Calculations on aluminum substituted for nickel at the (111) twin boundary in MnP-structured NiSi (with 0.88 solute atoms per square nanometre) with RPBE (remark: not checked against measurements) yield a segregation energy at the most favorable site relative to the corresponding bulk NiSi site, negative if segregating of -1.16 eV.